Simulation summary

Au (space group Fm-3m, No. 225), vacancy-trapped oxygen, O next to 3 Au by r2SCAN+rVV10 on rescaled r2SCAN geometries (remark: not checked against measurements) → binding energy of interstitial O to the vacancy (positive if they attract, without zero-point energy) 0.49 eV, binding energy of interstitial O to the vacancy (positive if they attract, with zero-point energy from r2SCAN) 0.50 eV
gaseous SeH(NCO), name: hydrido(isocyanato)selenium by B2GP-PLYP-D3(BJ)//ωB97X-D3(BJ) (remark: not checked against measurements) → vertical ionization energy 9.24 eV, adiabatic ionization energy 9.09 eV, adiabatic electron affinity 1.55 eV, anion vertical detachment energy 3.55 eV
alpha-quartz SiO2 (space group P3_221, No. 154), Cu-on-Si substitution, charge +1, spin 2, about C2 symmetry, nucleus: O with 2 Si at 1.59 to 1.63 Å, 4.29 Å from the atom with the most spin, mean of 2 alike by hybrid DFT (HSE06) (remark: a lower, rearranged state exists) → isotropic ¹⁷O hyperfine coupling a -0.75 MHz, axial ¹⁷O hyperfine coupling b (A∥ = a + 2b) -2.52 MHz, quadrupole coupling eQVzz/h of ¹⁷O -5.16 MHz, field-gradient asymmetry η 0.32, net spin on the atom (in its Voronoi cell) 0.052 electrons, net s spin on the atom (in its PAW sphere) 0.001 electrons
clean (111) facet of Cu, inhibitor layer of methoxytrimethylsilane (bound by SiMe3(OMe) → SiC4H11O* + ½ H2), 1.48 nm² cell by r2SCAN+rVV10 (remark: this method missed its lab check on layers' densities and losses; the full layer is bonded otherwise than a lone molecule; the full layer is unfavourable at 200 °C and 100 Pa; this layer may not form) → reaction energy per added molecule (from 2 to 2.7 per nm²) 0.05 eV, reaction energy per added molecule (from 2.7 to 3.4 per nm²) 1.08 eV
uncovered (111) face of rhodium, surface Rh atom (bonded to 9 Rh, and to Cl of the adsorbate; 0.1 Å above the adsorbate-free surface's top heavy atom; one of 6 alike) beside reacted Cl2 (split into 2 × Cl (on Rh)), coverage 1.01 per nm² by r2SCAN on r2SCAN+rVV10 geometries (remark: other products may be lower) → Bader charge of Rh (ground state) 0.06 e, Bader charge of Rh (with the core hole, counting its charge) -0.06 e, range of the initial-state Rh 3d5/2 shifts over the like atoms (highest less lowest) 0.11 eV
amorphous In-Ga-Zn oxide (In:Ga:Zn = 1:3:2), O atom (bonded to 2 Ga and 1 Zn at 1.86 to 1.96 Å), defect-free, quenched sample 5 by LAK on r2SCAN geometries (remark: such values missed their lab check; a learned potential made the glass) → quadrupole coupling C_Q of ¹⁷O 4.67 MHz
pristine α-Al2O3(0001), surface O atom (bonded to Al, and to Hf of the adsorbate; 2.1 Å above the adsorbate-free surface's top heavy atom) beside the adsorbed product of the step HfCl3* → HfCl2* + Cl* (earlier: HfCl4 dissociates at its bond to Cl), coverage 0.73 per nm² by HSE06 ΔSCF on r2SCAN+rVV10 geometries (remark: its lab check passed, but had no case like this; the product may have lower forms) → core-level O 1s binding energy (from the vacuum level of the adsorbate-free surface, calibrated to one measured line) 535.57 eV, core-level O 1s binding-energy shift (relative to the substrate's own line) 0.34 eV
the gas-phase dissociative ionization e⁻ + SiMe2(nPr) → SiMe(nPr) + CH3⁺ + 2 e⁻ by ωB97M-V//ωB97X-D3(BJ) (remark: not checked against measurements) → thermochemical threshold energy at 0 K 12.30 eV
the (11-23) twin boundary in WC-type WC by PBEsol with spin–orbit coupling + Landauer transport (remark: the same calculation in r2SCAN missed its lab check on pure metals' clean boundaries) → specific resistance 9.06 fΩ m², mean electron reflection probability 70.6 %, Landauer conductance per area 0.07794 ×10¹⁵ S/m²
polar orthorhombic (Pca21) Hf0.5Zr0.5O2 with Y on 12.5% of the cation sites, Ge on 6.25% of the cation sites and compensating vacancies on 3.12% of the O sites, stress-free, one quasi-random Hf13Zr13Y4Ge2O62 cell by r2SCAN+rVV10 → effective coordination number of Y 6.8, mean bond length of Y 2.283 Å, effective coordination number of Hf 6.4, mean bond length of Hf 2.119 Å, effective coordination number of Zr 6.4, mean bond length of Zr 2.138 Å
wurtzite-structure ZnO containing 8.33 at.% lithium and 8.33 at.% gallium relative to total cations, stress-free, one quasi-random Zn40Li4Ga4O48 cell, single domain by DFT (r2SCAN) (remark: not checked against measurements) → elastic constant C11 196 GPa, elastic constant C12 115 GPa, elastic constant C13 97 GPa, elastic constant C33 191 GPa, elastic constant C44 38 GPa
gas-phase ion-pair formation e⁻ + Hacac → CH3C(OH)CHCO⁺ + CH3⁻ + e⁻, parent molecule: acetylacetone (enol) by PBE0-D3(BJ)//ωB97X-D3(BJ) (remark: not checked against measurements) → thermochemical threshold energy at 0 K 10.11 eV